DFT results

r2SCAN+rVV10 with HSE06 band edges run on SiSe₂(100)/LaInO₃(110) heterostructure finished: VBM of SiSe₂ relative to LaInO₃ = 0.02 eV, CBM of SiSe₂ relative to LaInO₃ = -1.67 eV
r2SCAN+rVV10 with HSE06 band edges run on CsCuO(110)/K₂Te(111) heterostructure finished: VBM of CsCuO relative to K₂Te = 0.27 eV, CBM of CsCuO relative to K₂Te = -0.33 eV